Computed values

Q: What does r²SCAN+rVV10 give for the reaction Si-N + NH3 → Si-NH2 + H-N of one molecule with one Si-N bond in hydrogenated amorphous silicon nitride (SiN:H) with 20% H (modelled as Si44N62H26) (at one 1.72 Å bond picked as typical, with the attacked Si bonded to 4 N, and the leaving N to 3 Si at angles of 123° and 147° to the bond) (remark: the glass is a bond-switching model)?
A: The zero-point energy correction to the pre-reaction complex energy (relative to the free gas and the empty glass) is 0.11 eV.

Q: What does r²SCAN-D4//ωB97X-D3(BJ) give for the SiH₂⁻ + CO channel of dissociative attachment to SiH₂(CO) in the gas phase (remark: not checked against measurements)?
A: The thermodynamic threshold energy at 0 K is 0.13 eV.

Q: What does scalar-relativistic ωB97M-V give for a neutral Sc atom interacting with a neutral Te atom in vacuum (lowest electronic state found, classical scattering by the repulsive part of the potential, by centre-of-mass energy) (remark: not checked against measurements)?
A: The cross section for momentum transfer at an energy of 100 eV is 4.87 Å², the cross section for momentum transfer at an energy of 300 eV is 2.91 Å², the cross section for momentum transfer at an energy of 1000 eV is 1.46 Å² and the cross section for momentum transfer at an energy of 3000 eV is 0.737 Å².

Q: What does rev-vdW-DF2//r²SCAN+rVV10 give for S-covered Ru(0001) at a coverage of 15.9 S atoms/nm², starting from the clean surface (0.76 nm² cell) (remark: a rebuilt layer, which a real surface needn't reach; r2SCAN+rVV10 missed its lab check on level shifts)?
A: The electronic work function is 5.11 eV and the change in work function from the unmodified surface is -0.12 eV.

Task: estimate the HSE result for a Se dopant on an O site (SeO) in alpha-Al₂O₃ (No. 167) (net spin 1 μB at charge +3 and 0 μB at charge +2, in a metastable form at charge +3) (remark: one charge is never the lowest (negative U); such values missed their lab check).
Answer: luminescence band width at 0 K for capture of an electron by the defect with charge +3 0.72 eV

Task: estimate the HISS result for a P dopant on an O site (PO) in bixbyite In₂O₃ (No. 206) (net spin 1 μB at charge +4 and 0 μB at charge +3) (remark: it has rearranged away from the named sites; one charge is never the lowest (negative U); one vibration describes it poorly; the host also self-traps holes; such barriers missed their lab check, and real ones can be far lower).
Answer: classical hole capture barrier at charge +3 from the configuration coordinate diagram 0.21 eV and Marcus-theory energy barrier to hole capture, initial charge +3 0.14 eV

Q: What does ωB97M-V/SMD//B3LYP-D4 give for the aqueous cleavage of the Ga-As bond of Ga(OH)2(H2O)-AsH2 (a cluster model of GaAs) by H3PO4 (1 further explicit water, etchant at 1 mol/L, a path on which the metal first binds the new group) (remark: this method missed its lab check; a structure keeps a stray imaginary mode; includes the metal's uptake of water; the metal may hold too few waters)?
A: The reactant-complex free energy at 25 °C, referenced to the free reactants is -24.4 kJ/mol.

Q: What does harmonic transition-state theory on rev-vdW-DF2 give for C₆H₆* → cyclo[CCHCHCHCHCH]* + H* on the Ir(111) surface (remark: this method missed its lab check on barriers)?
A: The decadic logarithm of the forward rate coefficient in s⁻¹ at 200 °C is 2.2, the decadic logarithm of the forward rate coefficient in s⁻¹ at 300 °C is 4.2, the decadic logarithm of the forward rate coefficient in s⁻¹ at 400 °C is 5.7, the lg(k_rev/s⁻¹) at 300 °C, site-normalised, unit coverages is 7.6 and the log10 of the reactive uptake coefficient per gas-surface collision at T = 300 °C is 0.0.